DFT results

compound; space group; case; method; remark; result; measured
2H-WS2; P63/mmc; no spin; r2SCAN+rVV10; -; "calculated density 7.48 g/cm3; cohesion energy 5.76 eV per atom"; "WS2 (P63/mmc): cohesive energy = 5.78 eV per atom; WS2 (hexagonal, P63/mmc): density = 7.5 g/cm³ (298 K)"
NdPtSi; I4_1md, no. 109; -; DFT-r2SCAN; -; cell volume per atom 21.3 Å³/atom; -
KRhSn; P4/nmm, no. 129; neutral tin vacancy, Sn-rich limit; DFT-r2SCAN; -; E_f 3.06 eV; -
Cd5SeS4; I-4m2; (100) surface; r2SCAN+rVV10; -; E_surf 0.56 J/m^2; -
(113) ScNiGa5 surface; P4/mmm, no. 123; without spin polarization; DFT-r2SCAN; -; E_surf 1.06 J/m^2; -
Ba16Sc7VMo8O48; I4/mmm, no. 139; -; r2SCAN+U; -; bulk elastic modulus 158 GPa; -
Fe6AlGe; P4/mmm, no. 123; -; DFT-r2SCAN; -; magnetic moment 1.38 μB/atom; -
Hf3ZrN4; P63/mmc; -; DFT-r2SCAN; -; magnetic moment 0.00 μB/atom; -
Ti3W2MoB4; Amm2, no. 38; -; DFT-r2SCAN; -; cell volume per atom 11.4 Å³/atom; -
Pt2GaSi2; P63/mmc; (0001) surface; DFT-r2SCAN; on (0001), with the saddle 0.04 eV below the gas; r2SCAN E_act for surface dissociation of H2S (gas-phase initial state) 0.00 eV; -
Ba8HfTi7O24; I4mm, no. 107; -; DFT-r2SCAN; -; calculated energy band gap 2.25 eV; -
Sc5Sb2Te; Pnma, no. 62; -; r2SCAN+rVV10; -; cell volume per atom 22.8 Å³/atom; -